otherwise H-covered diamond(110), reaction SiH3* → SiH2* + H* (decomposition of an adsorbed fragment; the group's H moves to a surface C atom that is bonded to its site) at two bonded surface atoms (C-SiH3 and bare C), 1.07 nm² cell / r²SCAN+rVV10 (remark: the reference surface relaxed to a lower form) / d(H–C) of the new bond in the product 1.10 angstrom